First-principles data

Crystal, Space group, System, Method, Remark, Result
gaseous BCl2(NHMe), -, name: dichloro(methylamino)borane, r2SCAN-D4//ωB97X-D3(BJ), not checked against measurements; the ion is at best metastable, first VDE of the corresponding monoanion 0.81 eV
orthorhombic ScSi, No. 63, Sc excess of 0.2 at.%, PBEsol + dilute-defect thermodynamics, the same calculation in r2SCAN missed its lab check on diffusion in compounds, "sum of effective vacancy formation and migration energies for Sc vacancy diffusion along b at 300 °C 6.81 eV; Q_eff ∥ b (300 °C, Sc antisite-vacancy pair, formation + migration) 3.68 eV; effective Arrhenius activation energy at 300 °C for interstitial diffusion of Sc along [010], defect formation included 5.49 eV"
(bis(trimethylsilyl)amido)diethylindium adsorbed on α-cristobalite SiO2(101) with 4.9 single silanols per nm², -, molecularly adsorbed at 0.61 per nm², HSE06-D3//r2SCAN+rVV10, the same calculation in r2SCAN+rVV10 missed its lab check, adsorption energy E_ads (negative = exothermic) -1.27 eV
surface reaction cyclo[C(C(C)(CH3))CCC(CH2)CHCH](a) → cyclo[C(C(C)(CH3))CCC(CH)CHCH](a) + H(a) on the Ru(0001) facet, -, -, harmonic transition-state theory on optB88-vdW//rev-vdW-DF2, the same calculation in rev-vdW-DF2 missed its lab check on barriers, "log10 of the forward rate constant in s⁻¹ at 200 °C 4.8; log10 of the forward rate constant in s⁻¹ at 300 °C 6.2; log10 of the forward rate constant in s⁻¹ at 400 °C 7.3; 300 °C reverse rate constant per site at unit coverages, log10(k/s⁻¹) 9.2"
3C-SiC, No. 216, "point defect K_i, chemical potentials referenced to the elemental phases", rev-vdW-DF2 with HSE06 band edges, a lower state may be missing; not checked against measurements, midgap formation energy 12.81 eV; equilibrium charge state for a mid-gap Fermi level 1 e
gas-phase reaction Hf(OMe)4(py) → Hf(OMe)4 + pyridine, -, py: pyridine, a collision-limit estimate on PBE0-D3(BJ), not checked against measurements; at the collision or kT/h limit, "log10(k∞,max/s⁻¹) at 400 °C 13.1"
the gas-phase dissociative ionization e⁻ + CHBrI → CHBr + I⁺ + 2 e⁻, -, -, ωB97M-V//ωB97X-D3(BJ), not checked against measurements; a ground state's spin is unsure, thermodynamic threshold (T = 0 K) 12.62 eV
tetragonal WSi2, No. 139, -, PBEsol on rescaled r2SCAN geometries, not checked against measurements, bulk ballistic conductance per unit area along [001] at 300 K 0.151 ×10¹⁵ S/m²
a-Al2O3 slab with 7.2 surface OH per nm², -, "SiCl4 adsorbed, 1.11 nm² supercell, gas pressure 10 Pa", transition-state theory on optB88-vdW//r2SCAN+rVV10, not checked against measurements; includes a surface proton's move; one patch of a glass that a learned potential made; the slab has a lower form, "log10 of the equilibrium fractional coverage by the intact molecule at 250 °C, ignoring reactions -5.8"
"HfO2:(Lu,Ta) in the polar Pca2₁ phase, on 3.12% and 3.12% of cation sites respectively", -, "fully relaxed, one Hf30LuTaO64 SQS, uniform shift-across (SA) switching path through Pbcm, O passing through the cation planes", DFT-LDA, not checked against measurements, "activation barrier for ferroelectric switching 161.0 meV per formula unit; energy of the polarization-reversed state with respect to the starting state, for a fixed dopant arrangement 0.1 meV per formula unit; half of the polarisation reversal 2P_s along the c-axis 67.4 μC/cm²"
extra Al atom in amorphous SiO2 with one OH group per six Si, -, mean of per-cell minimum-energy sites, PBEsol on r2SCAN geometries, not checked against measurements; the glass is a bond-switching model, (+1/+3) level relative to the valence band maximum 0.76 eV
gaseous SiMe2Cl2, -, name: dichlorodimethylsilane, CCSD(T)//ωB97X-D3(BJ), not checked against measurements; the ion is at best metastable, first VDE of the corresponding monoanion 2.13 eV